Simulation summary

| compound | space group | method | Cu interstitial migration energy E$_m$ [eV] |
|---|---|---|---|
| Y2Be2GeO7 | P-421m | r2SCAN (on a learned potential's structures, which DFT didn't relax again where its forces were small, with any size correction from that potential's own relaxations) | 0.72 |